{"formula": "Cr23C6", "sg": "Fm-3m", "lab value": "formation enthalpy -87.2 kcal/mol (298 K)", "xc": "r²SCAN", "formation energy from the elements [eV/atom]": 0.10}
{"formula": "Mn4CuS8", "sg": "F-43m", "xc": "WC", "remark": "not the ground state; doubtful: it includes the strain energy of another functional's geometry", "formation energy from the elements [eV/atom]": -0.66}
{"formula": "TaPd2Cu", "sg": "I4/mmm", "xc": "BLYP", "remark": "doubtful: it includes the strain energy of another functional's geometry", "formation energy from the elements [eV/atom]": -0.22}
{"formula": "TiAuCu2", "sg": "Fm-3m", "xc": "PBEsol", "formation energy from the elements [eV/atom]": -0.21}
{"formula": "ordered Mg0.4Zn0.6S0.8Se0.2", "sg": "I-4m2", "xc": "HSE06", "formation energy from the elements [eV/atom]": -1.16}
{"formula": "HfPt2Au", "sg": "P4/mmm", "xc": "OFR2", "remark": "doubtful: it includes the strain energy of another functional's geometry", "formation energy from the elements [eV/atom]": -0.85}
{"formula": "ScNiSn", "sg": "P-62m", "xc": "BEEF-vdW", "remark": "doubtful: it includes the strain energy of another functional's geometry", "formation energy from the elements [eV/atom]": -0.60}
{"formula": "ordered W0.5Mo0.5S1.5Te0.5", "sg": "Pm", "xc": "rev-vdW-DF2", "formation energy from the elements [eV/atom]": -0.77}
{"formula": "IrCo2Cu2Al5", "sg": "C2/m", "xc": "BLYP", "remark": "doubtful: it includes the strain energy of another functional's geometry", "formation energy from the elements [eV/atom]": -0.46}
{"formula": "Ba6Zn6Ge3Sn2Si", "sg": "P-62m", "xc": "r²SCAN", "formation energy from the elements [eV/atom]": -0.58}
{"formula": "Ti2Ga3", "sg": "P4/m", "xc": "PET-MAD-S 1.6 (machine-learned potential)", "formation energy from the elements [eV/atom]": -0.51}
{"formula": "Ti6CuGa2", "sg": "P-62m", "xc": "PET-MAD-S 1.6 (machine-learned potential)", "formation energy from the elements [eV/atom]": -0.30}
{"formula": "YAl3O6", "sg": "C2/c", "xc": "LDA", "remark": "doubtful: it includes the strain energy of another functional's geometry", "formation energy from the elements [eV/atom]": -3.50}
{"formula": "BaHfP2O8", "sg": "C2/m", "xc": "HSE06", "formation energy from the elements [eV/atom]": -3.09}
{"formula": "Ba2LaRhO6", "sg": "Fm-3m", "xc": "r²SCAN", "formation energy from the elements [eV/atom]": -2.47}
{"formula": "ZrNi5Al4", "sg": "P4/mmm", "xc": "N12", "remark": "doubtful: it includes the strain energy of another functional's geometry", "formation energy from the elements [eV/atom]": -0.65}